compound & symmetry & system & theory & remark & formation energy E$_f$ [eV] \\
\hline
ZrPtGa$_2$ & Pnma & neutral Pt$_\text{Zr}$ center, pure-element reservoirs, 32-atom supercell & PET-OMAD-S (machine-learned potential) & - & 2.20 \\
HfZr$_2$TiO$_8$ & C2/m & neutral V$_\text{Zr}$ center, pure-element reservoirs, 36-atom supercell & r2SCAN+rVV10 & - & 17.72 \\
HfPdSi & Pnma & neutral Al$_\text{i}$ center, pure-element reservoirs, 24-atom supercell & r2SCAN+D3(BJ)-ATM & - & 5.23 \\
Ga$_3$B$_2$P$_5$ & R3m & neutral V$_\text{B}$ center (site 2 of 2), pure-element reservoirs, 30-atom supercell & PET-MAD-S 1.6 (machine-learned potential) & - & 1.92 \\
CaZn$_2$Sn$_2$ & P4/nmm & neutral Zn$_\text{Sn}$ center (4-fold site), pure-element reservoirs, 30-atom supercell & PET-OMAD-S (machine-learned potential) & - & 0.04 \\
CuGePSe & R3m & neutral P$_\text{Se}$ center, pure-element reservoirs, 28-atom supercell & PET-OMat-S (machine-learned potential) & - & 0.61 \\
Sr$_2$AgSn$_5$ & I4mm & neutral H$_\text{i}$ center, pure-element reservoirs, 32-atom supercell & r2SCAN+D3(BJ) & doubtful: it includes the strain energy of another functional's geometry & 0.03 \\
Ti$_2$ZnO & P2$_1$/m & neutral V$_\text{Zn}$ center, pure-element reservoirs, 32-atom supercell & HSE06 hybrid DFT & doubtful: it includes the strain energy of another functional's geometry & 2.24 \\
Nb2Mo3N5 & P-6m2 & neutral Mo vacancy (site 1 of 2), 40-atom cell, from the pure elements & r2SCAN meta-GGA & - & -0.17 \\
Cu$_2$InAlS$_2$Se$_2$ & C2 & neutral V$_\text{Al}$ center, pure-element reservoirs, 32-atom supercell & r2SCAN meta-GGA & - & 3.79 \\
Li4Ca3Si2N6 & C2/m & neutral Li-on-Ca antisite (8-fold site), 30-atom cell, from the pure elements & DFT (PBEsol) & - & 2.37 \\
BaMg2Sb2 & I4/mmm & neutral Ba vacancy, 45-atom cell, from the pure elements & HSE06 hybrid DFT & doubtful: it includes the strain energy of another functional's geometry & 4.03 \\
V$_3$WMn$_4$ & Pmmm & neutral Mn$_\text{V}$ center (14-fold site), pure-element reservoirs, 32-atom supercell & DFT (PBEsol) & - & 0.77 \\
NbIr$_7$ & Fm$\bar{3}$m & neutral V$_\text{Nb}$ center, Nb-rich limit, 32-atom supercell & PET-OMAD-S (machine-learned potential) & - & 2.85 \\
W$_7$Mo & R$\bar{3}$m & neutral N$_\text{i}$ center, W-rich limit, 32-atom supercell & HSE06 hybrid DFT & doubtful: it includes the strain energy of another functional's geometry & 1.46 \\
LaNi3GaB & P-31m & neutral Ni-on-Ga antisite, 36-atom cell, from the pure elements & PET-OMat-S (machine-learned potential) & - & 0.35 \\